When zinc-blende ZnTe(111)B covered by hexagonal MoS2(0001) is calculated with r2SCAN+rVV10 with HSE06 band edges, the ΔEv (MoS2 relative to ZnTe) is -1.02 eV and the ΔEc (MoS2 relative to ZnTe) is -1.61 eV. We ran r2SCAN+rVV10 with HSE06 band edges on Fd-3m Ge(111) on R-3 CrGeTe3(0001) and found that its ΔEv (Ge relative to CrGeTe3) is 0.422 eV. When cubic NaBr(110)/ilmenite-type CaSnO3(01-12) is calculated with r2SCAN+rVV10, the work of separation is 0.561 J m⁻², the shortest interatomic distance across the interface is 2.26 angstrom and the potential step due to the interface dipole is 0.385 eV. We ran r2SCAN+rVV10 on tetragonal CuInS2(101)/cubic PbS(110) and found that its work of separation is 0.809 J m⁻², its shortest interatomic distance across the interface is 2.49 angstrom and its potential step due to the interface dipole is 1.20 eV. We ran r2SCAN+rVV10 with HSE06 band edges on Al3Sc(111) bonded to AlF3(01−12) (rhombohedral trifluoride type) and found that its Ec − EF at the interface is 2.33 eV. We ran r2SCAN+rVV10 with HSE06 band edges on cubic RuS2(100) covered by cubic GaAs(100) and found that its ΔEv (GaAs relative to RuS2) is 1.00 eV and its ΔEc (GaAs relative to RuS2) is 0.560 eV. We ran r2SCAN+rVV10 with HSE06 band edges on F-43m CdSe(110) on Pm-3m Mg3NF3(100) and found that its ΔEv (CdSe relative to Mg3NF3) is 1.31 eV and its ΔEc (CdSe relative to Mg3NF3) is -2.79 eV. When Cr on ZnS(110) is calculated with r²SCAN, the specific interface energy γi is 1.71 J m⁻². When orthorhombic YSi(111)/cubic NaCl(100) is calculated with r2SCAN+rVV10 (remark: this method failed a lab check: work of separation), the work of separation is 0.374 J m⁻². We ran r2SCAN+rVV10 on P63/mmc C(0001) on Pm-3m BaSnO3(100) and found that its shortest interatomic distance across the interface is 3.22 angstrom and its potential step due to the interface dipole is -0.911 eV. When orthorhombic YGe(010)/cubic Ca3BiN(110) is calculated with r2SCAN+rVV10 (remark: this method failed a lab check: work of separation), the work of separation is 1.01 J m⁻². We ran r2SCAN+rVV10 on tetragonal Ti5Si4(001)/chalcopyrite AgInTe2(001) (remark: this method failed a lab check: work of separation) and found that its work of separation is 2.17 J m⁻².